[DFT (PBEsol)] tetragonal RuFe2ZnC (P4/mmm), +1.2% uniaxial strain along [001]: E_strained − E_unstrained = 2.303 meV per atom, uniaxial normal stress (compression negative) = 5.522 GPa